Simulation summary

We ran r2SCAN on GaBiBa2O6 [Fm-3m, no. 225] and found that its cell volume per atom is 14 Å^3/atom.

When Pt3Si2 [R-3c, no. 167] is calculated with r2SCAN, the theoretical density is 13.78 g/cm³, the cohesive energy per atom is 5.77 eV atom⁻¹ and the density of states at the Fermi level is 0.428 per eV per atom.

We ran r²SCAN+rVV10 on Ir5Se8 [C2/m, no. 12] and found that its theoretical density is 10.38 g/cm³, its decomposition energy ΔEd (compound minus competing phases) is 124 meV atom⁻¹, its cohesive energy per atom is 4.84 eV atom⁻¹ and its density of states at the Fermi level is 0.26 per eV per atom.

We ran revTPSS on Al4GaAg [R-3m, no. 166] and found that its cell volume per atom is 16 Å^3/atom.

We ran r²SCAN with independent particles and HSE06's gap, where absorption reaches 1 per μm on Ca2AgO3 [C2/c] and found that its photon energy at α = 1 × 10⁴ cm⁻¹ is 1.43 eV.

When Mg4K10Ge4S17 [F222, no. 22] (temperature: 300) is calculated with Boltzmann equation in PET-MAD, on a structure that the potential relaxed and DFT didn't, the phonon ⟨Γ/ω⟩ at room temperature (MLIP, BTE) is 10.36 %.

When PbHfS3 [R3c] is calculated with G0W0 from r²SCAN (with r²SCAN's spin-orbit coupling added), the calculated minimum direct band gap (G0W0+SOC) is 2.19 eV and the calculated Eg,dir − Eg (G0W0+SOC) is 0.15 eV.

We ran r2SCAN on silicon(IV) oxide [Cc, no. 9] and found that its maximum thickness-mode coupling k_t² for longitudinal bulk acoustic waves is 1.1 %, its highest longitudinal piezoelectric charge constant is 2.4 pC/N, its highest longitudinal piezoelectric stress constant is 0.15 C/m2, its largest transverse piezoelectric stress coefficient e31,f of a film clamped in plane is 0.13 C/m2, its maximum piezoelectric voltage constant g33 is 69.3 mV m/N and its max. harvester FoM e31,f²/ε is 0.5 GPa.

When Al3InN4 [P-43m, no. 215] is calculated with DD-r²SCANH with spin-orbit coupling, the offset of the lowest direct gap above the band gap computed with DD-r²SCANH is 0.00 eV.

When Zn5GeAs2S4 [P-4m2] is calculated with r2SCAN, the net spin moment is 0.0 μ_B/atom.

When Sn7Ti3O20 [Cmmm, no. 65] is calculated with DD-r²SCANH with spin-orbit coupling, the calculated band gap is 4.4 eV.

We ran r²SCAN+rVV10 on BiSrK [Pnma, no. 62] and found that its net spin moment is 0.0 μ_B/atom.